With PBE with harmonic solubility and trapping, we obtain for D in Rh with 1000 ppm Ir at 150 °C a log10(K_S,app [mol/(m³ Pa^½)]) of -3.25.